Simulation summary

CuAu4 (space group R-3m)
functional: DFT (r2SCAN)
B0: 153 GPa

cotunnite-type SnCl2
functional: r2SCAN+rVV10
calculated density: 4.01 g/cm3
formation energy with respect to competing phases: -238 meV atom⁻¹
cohesive energy: 3.22 eV/atom
measured: density = 3.95 g/cm³ (given as specific gravity), cohesive energy = 217 kcal/mol, or 3.14 eV per atom (298 K)

PbBi4S7 (space group C2/m), (001)-oriented surface
functional: DFT (r2SCAN)
γ_surf: 0.17 J/m²

Ca2GeO4 (space group Imma)
functional: r2SCAN+rVV10
calculated density: 3.91 g/cm3
formation energy with respect to competing phases: 82 meV atom⁻¹
cohesive energy: 5.61 eV/atom
measured: Ca2GeO4 (γ, olivine type, Pnma): density = 3.53 g/cm³